- isolated Zn adatom at the A-type step (square microfacet) of Rh(111): transition-state theory on r2SCAN+rVV10 with PBEsol's prefactor (remark: this method missed its lab check on barriers; the slab's magnetism may be an artefact) terrace site-to-site jump frequency per path at 25 °C 2.6e+10 s⁻¹, terrace site-to-site jump frequency per path at 100 °C 6.2e+10 s⁻¹
- isolated Mg adatom at the A-type step (square microfacet) of Ag(111): transition-state theory on PBEsol with r2SCAN+rVV10's prefactor (remark: the same calculation in r2SCAN+rVV10 missed its lab check on barriers; only a scale, as the barrier is under 3 kT) terrace site-to-site jump frequency per path at 25 °C 3.7e+11 s⁻¹, terrace site-to-site jump frequency per path at 100 °C 5.2e+11 s⁻¹, terrace site-to-site jump frequency per path at 250 °C 7.8e+11 s⁻¹, terrace site-to-site jump frequency per path at 400 °C 9.7e+11 s⁻¹
- one Nb adatom at the triangular-microfaceted B step of the Ir(111) surface: transition-state theory on RPBE with r2SCAN+rVV10's prefactor (remark: the same calculation in r2SCAN+rVV10 missed its lab check on barriers) terrace site-to-site jump frequency per path at 25 °C 47000 s⁻¹, terrace site-to-site jump frequency per path at 100 °C 1.7e+06 s⁻¹, terrace site-to-site jump frequency per path at 250 °C 1.1e+08 s⁻¹, terrace site-to-site jump frequency per path at 400 °C 1.1e+09 s⁻¹
- a single Mo adatom at an A step (with a square microfacet) of Al(111): transition-state theory on PBEsol with r2SCAN+rVV10's prefactor (remark: the same calculation in r2SCAN+rVV10 missed its lab check on barriers; a lower site may have been missed; the adatom is metastable, as it's lower once it enters or rearranges the surface) terrace site-to-site jump frequency per path at 25 °C 1e+08 s⁻¹, terrace site-to-site jump frequency per path at 100 °C 8.6e+08 s⁻¹, terrace site-to-site jump frequency per path at 250 °C 9.5e+09 s⁻¹, terrace site-to-site jump frequency per path at 400 °C 3.6e+10 s⁻¹
- one Pd adatom at the triangular-microfaceted B step of the Ru(0001) surface: transition-state theory on r2SCAN+rVV10 with PBEsol's prefactor (remark: this method missed its lab check on barriers; the program warned about an electronic state; the slab's magnetism may be an artefact) terrace site-to-site jump frequency per path at 25 °C 5.3e+08 s⁻¹, terrace site-to-site jump frequency per path at 100 °C 2.8e+09 s⁻¹, terrace site-to-site jump frequency per path at 250 °C 1.8e+10 s⁻¹, terrace site-to-site jump frequency per path at 400 °C 5.3e+10 s⁻¹
- single Ni adatom at a close-packed step of fcc Co(100): transition-state theory on r2SCAN+rVV10 with RPBE's prefactor (remark: this method missed its lab check on barriers) terrace site-to-site jump frequency per path at 25 °C 380 s⁻¹, terrace site-to-site jump frequency per path at 100 °C 37000 s⁻¹, terrace site-to-site jump frequency per path at 250 °C 7e+06 s⁻¹, terrace site-to-site jump frequency per path at 400 °C 1.3e+08 s⁻¹